reaction Al(CH3)3Br* + ScBr2* → Al(CH3)2Br* + Sc(CH3)Br2* on the Al/Sc-terminated Al3Sc(111) surface; harmonic transition-state theory on rev-vdW-DF2 (remark: this method missed its lab check on barriers; an adsorbate has partly split; the saddle is only one stage's, and another may be higher; DFT didn't follow the whole path); log10 of the forward rate coefficient in s⁻¹ per surface site at 200 °C, for unit coverages of the reactants 10.2; log10 of the forward rate coefficient in s⁻¹ per surface site at 300 °C, for unit coverages of the reactants 10.6; log10 of the forward rate coefficient in s⁻¹ per surface site at 400 °C, for unit coverages of the reactants 10.9
the reaction cyclo[C(CHC)CCCHCHCH]* → cyclo[C(CC)CCCHCHCH]* + H* on Mo(321); harmonic transition-state theory on optB88-vdW//rev-vdW-DF2 (remark: the same calculation in rev-vdW-DF2 missed its lab check on barriers); log₁₀ of the forward rate constant kf (s⁻¹) at 200 °C 3.4; log₁₀ of the forward rate constant kf (s⁻¹) at 300 °C 5.2; log₁₀ of the forward rate constant kf (s⁻¹) at 400 °C 6.4; log10 of the reverse rate constant in s⁻¹ at 300 °C, per site at unit coverages 2.5
the reaction Ni(CH2CHCH)(Cp)* → Ni(Cp)* + CH2CHCH* on Si-terminated NiSi2(111); harmonic transition-state theory on rev-vdW-DF2 (remark: this method missed its lab check on barriers; DFT didn't follow the whole path); log₁₀ of the forward rate constant kf (s⁻¹) at 200 °C 11.1; log₁₀ of the forward rate constant kf (s⁻¹) at 300 °C 11.4; log₁₀ of the forward rate constant kf (s⁻¹) at 400 °C 11.7; log10 of the reverse rate constant in s⁻¹ at 300 °C, per site at unit coverages 5.9
reaction Rh(C2H4)2(Cp)* + O* → Rh(C2H4)2* + cyclo[CH(O)CHCHCHCH]* on Rh(211); harmonic transition-state theory on rev-vdW-DF2 (remark: this method missed its lab check on barriers; the barrier may be far too high, as the path may not begin at the reactant's lowest pose; only an estimate, as no saddle converged); log10 of the forward rate coefficient in s⁻¹ per surface site at 200 °C, for unit coverages of the reactants 5.4; log10 of the forward rate coefficient in s⁻¹ per surface site at 300 °C, for unit coverages of the reactants 6.8; log10 of the forward rate coefficient in s⁻¹ per surface site at 400 °C, for unit coverages of the reactants 7.8
Ta(NH3)I2* → Ta(NH3)I* + I* on the N-terminated ε-TaN(10-11) surface; harmonic transition-state theory on r2SCAN+rVV10//rev-vdW-DF2 (remark: the same calculation in rev-vdW-DF2 missed its lab check on barriers); log₁₀ of the forward rate constant kf (s⁻¹) at 200 °C 12.1; log₁₀ of the forward rate constant kf (s⁻¹) at 300 °C 12.2; log₁₀ of the forward rate constant kf (s⁻¹) at 400 °C 12.2; log10 of the reverse rate constant in s⁻¹ at 300 °C, per site at unit coverages 11.0
the reaction CH3N(CH3)CH2CHN(CH3)CH3* + O* → CH3N(CH3)CH2CN(CH3)CH3* + OH* on Ni(111); harmonic transition-state theory on RPBE//rev-vdW-DF2; log10 of the forward rate coefficient in s⁻¹ per surface site at 200 °C, for unit coverages of the reactants 0.6; log10 of the forward rate coefficient in s⁻¹ per surface site at 300 °C, for unit coverages of the reactants 2.9; log10 of the forward rate coefficient in s⁻¹ per surface site at 400 °C, for unit coverages of the reactants 4.5; log10 of the reverse rate constant in s⁻¹ at 300 °C, per site at unit coverages 1.9
the reaction SiHI2* → SiI2* + H* on Si-terminated C54-TiSi2(111); harmonic transition-state theory on rev-vdW-DF2 (remark: this method missed its lab check on barriers); log₁₀ of the forward rate constant kf (s⁻¹) at 200 °C 9.8; log₁₀ of the forward rate constant kf (s⁻¹) at 300 °C 10.3; log₁₀ of the forward rate constant kf (s⁻¹) at 400 °C 10.7; log10 of the reverse rate constant in s⁻¹ at 300 °C, per site at unit coverages 9.5
CNH(ads) → CN(ads) + H(ads) on the Ir(111) surface; harmonic transition-state theory on r2SCAN+rVV10//rev-vdW-DF2 (remark: the same calculation in rev-vdW-DF2 missed its lab check on barriers); log₁₀ of the forward rate constant kf (s⁻¹) at 200 °C -0.2; log₁₀ of the forward rate constant kf (s⁻¹) at 300 °C 1.8; log₁₀ of the forward rate constant kf (s⁻¹) at 400 °C 3.2; log10 of the reverse rate constant in s⁻¹ at 300 °C, per site at unit coverages 4.4
reaction CO* → C* + O* on Al/Ni-terminated NiAl(110) precovered with 8.5 CO per nm², surface cell area 0.94 nm²; harmonic transition-state theory on RPBE//rev-vdW-DF2 (remark: the barrier may be too high, as the path starts above the reactants' lowest state; the saddle has no imaginary mode on a rigid slab; the surface itself rearranges; the saddle is mainly another motion than the bond's breaking; the reactant is unbound in this method, so this means little); log₁₀ of the forward rate constant kf (s⁻¹) at 200 °C -9.9; log₁₀ of the forward rate constant kf (s⁻¹) at 300 °C -6.1; log₁₀ of the forward rate constant kf (s⁻¹) at 400 °C -3.5
reaction Ru(chd)* + O* → Ru* + cyclo[CH(O)CH2CH2CHCHCH]* on Ru(10-11), chd: 1,3-cyclohexadiene; harmonic transition-state theory on optB88-vdW//rev-vdW-DF2 (remark: the same calculation in rev-vdW-DF2 missed its lab check on barriers; the saddle is only one stage's, and another may be higher; DFT didn't follow the whole path); log10 of the forward rate coefficient in s⁻¹ per surface site at 200 °C, for unit coverages of the reactants -8.7; log10 of the forward rate coefficient in s⁻¹ per surface site at 300 °C, for unit coverages of the reactants -5.1; log10 of the forward rate coefficient in s⁻¹ per surface site at 400 °C, for unit coverages of the reactants -2.5; log10 of the reverse rate constant in s⁻¹ at 300 °C, per site at unit coverages 3.1
CH3CH2CH* → CH3CH2C* + H* on the Si-terminated (10-11) surface of hexagonal MoSi2; harmonic transition-state theory on RPBE//rev-vdW-DF2; log₁₀ of the forward rate constant kf (s⁻¹) at 200 °C 4.0; log₁₀ of the forward rate constant kf (s⁻¹) at 300 °C 5.5; log₁₀ of the forward rate constant kf (s⁻¹) at 400 °C 6.7; log10 of the reverse rate constant in s⁻¹ at 300 °C, per site at unit coverages 9.1
cyclo[C(CH2CH3)CH2CH2CH2CH](ads) → cyclo[C(CH2CH3)CH2CH2CHCH](ads) + H(ads) over Si-terminated CoSi2 (111); harmonic transition-state theory on optB88-vdW//rev-vdW-DF2 (remark: the same calculation in rev-vdW-DF2 missed its lab check on barriers); log₁₀ of the forward rate constant kf (s⁻¹) at 200 °C 3.6; log₁₀ of the forward rate constant kf (s⁻¹) at 300 °C 5.1; log₁₀ of the forward rate constant kf (s⁻¹) at 400 °C 6.1; log10 of the reverse rate constant in s⁻¹ at 300 °C, per site at unit coverages 4.7; reactive sticking coefficient at 300 °C (log10) -4.9
reaction C2H5* → CH3* + CH2* on Si-terminated PtSi(011) (axes b < a < c); harmonic transition-state theory on RPBE//rev-vdW-DF2; log₁₀ of the forward rate constant kf (s⁻¹) at 200 °C -14.4; log₁₀ of the forward rate constant kf (s⁻¹) at 300 °C -9.7; log₁₀ of the forward rate constant kf (s⁻¹) at 400 °C -6.3; log10 of the reverse rate constant in s⁻¹ at 300 °C, per site at unit coverages -6.9
SiHCH3* ⟶ SiCH3* + H* at the Si-terminated (011) facet of RhSi (MnP structure type, lattice constants b < a < c); harmonic transition-state theory on r2SCAN+rVV10//rev-vdW-DF2 (remark: the same calculation in rev-vdW-DF2 missed its lab check on barriers); log₁₀ of the forward rate constant kf (s⁻¹) at 200 °C 9.2; log₁₀ of the forward rate constant kf (s⁻¹) at 300 °C 9.9; log₁₀ of the forward rate constant kf (s⁻¹) at 400 °C 10.3; log10 of the reverse rate constant in s⁻¹ at 300 °C, per site at unit coverages 9.4
Si3H8* → SiH3SiHSiH3* + H* on the Ni/Si-terminated NiSi(010) surface (lattice parameters b < a < c); harmonic transition-state theory on r2SCAN+rVV10//rev-vdW-DF2 (remark: the same calculation in rev-vdW-DF2 missed its lab check on barriers; an adsorbate has partly split; further bonds break past the saddle); log₁₀ of the forward rate constant kf (s⁻¹) at 200 °C 11.1; log₁₀ of the forward rate constant kf (s⁻¹) at 300 °C 11.4; log₁₀ of the forward rate constant kf (s⁻¹) at 400 °C 11.7
NO* → N* + O* on Al-terminated θ-CuAl2(001); harmonic transition-state theory on rev-vdW-DF2 (remark: this method missed its lab check on barriers; the saddle has no imaginary mode on a rigid slab; the surface itself rearranges); log₁₀ of the forward rate constant kf (s⁻¹) at 200 °C 11.6; log₁₀ of the forward rate constant kf (s⁻¹) at 300 °C 11.8; log₁₀ of the forward rate constant kf (s⁻¹) at 400 °C 12.0; log10 of the reverse rate constant in s⁻¹ at 300 °C, per site at unit coverages -19.7